Calculated properties

When RbTaF3 (Pm-3m) (-2.25% biaxial strain in the (001) plane) is calculated with HSE06, the density of states within about 0.2 eV of the Fermi energy is 0.701 states/eV per atom and the mean in-plane stress (negative in compression) is -1.587 GPa.
When Ag2BiSbSe4 (P2/m) is calculated with PBEsol, the G_H is 22.11 GPa, the VRH-averaged elastic modulus E is 60.00 GPa, the VRH Poisson's ratio is 0.357, the polycrystalline longitudinal sound velocity is 3.594 km s⁻¹, the speed of sound (shear waves, polycrystal) is 1.696 km s⁻¹ and the Debye temperature derived from elastic moduli is 199.0 K.
We ran WC on MnO6SnSr2 (I4/m) ((001)-plane biaxial strain: +1.2%) and found that its theoretical electronic band gap is 0.63 eV.
We ran MACE-MPA-0 (machine-learned potential) on SiSrZn (P6_3/mmc) and found that its mean atomic volume is 24.3 Å3/atom.